With HSE06, we obtain for CaHN (I4mm) a calculated E_gap of 3.48 eV.
Calculations on NaTa3O8 (P21/c) with r2SCAN yield a net spin moment of 0.00 μB per atom.
With r2SCAN, we obtain for GeHfMo (Pnma) a modulus of rigidity of 101 GPa and an elastic modulus of 258 GPa.
Calculations on Ca3TlN (Pm-3m) with PBEsol yield a modulus of rigidity of 37 GPa and an elastic modulus of 90 GPa.